First-principles data

Task: estimate the harmonic transition-state theory on r²SCAN+rVV10//rev-vdW-DF2 result for N2H4* + Br* → NH2NH* + HBr* on Mo(110) predosed to 5.3 Br per nm² (surface cell area 1.12 nm²) (remark: the same calculation in rev-vdW-DF2 missed its lab check on clean surfaces' barriers; the layer rearranges into a higher form than its reference, and a lower one may exist; a lower minimum lies just before the saddle).
Answer: log10 of the forward reaction rate per site in s⁻¹ at unit coverages and 200 °C -5.2, log10 of the forward reaction rate per site in s⁻¹ at unit coverages and 300 °C -1.9 and log10 of the forward reaction rate per site in s⁻¹ at unit coverages and 400 °C 0.4

Task: estimate the harmonic transition-state theory on rev-vdW-DF2 result for *CH3CHCH2 → *CH2CHCH2 + *H over Ru(0001) (remark: this method missed its lab check on barriers).
Answer: log10(k1/s⁻¹), forward step, T = 200 °C 10.1, log10(k1/s⁻¹), forward step, T = 300 °C 10.7, log10(k1/s⁻¹), forward step, T = 400 °C 11.1, log10 of the reverse reaction rate per site in s⁻¹ at unit coverages and 300 °C 6.4 and log₁₀ of the surface reaction probability per collision from the gas phase at 300 °C 0.0

Q: What does harmonic transition-state theory on rev-vdW-DF2 give for the elementary step CHCCH* + * → CHC* + CH* on Rh(111) (remark: this method missed its lab check on barriers)?
A: The log10(k1/s⁻¹), forward step, T = 200 °C is 0.6, the log10(k1/s⁻¹), forward step, T = 300 °C is 2.8, the log10(k1/s⁻¹), forward step, T = 400 °C is 4.4 and the log10 of the reverse reaction rate per site in s⁻¹ at unit coverages and 300 °C is 1.9.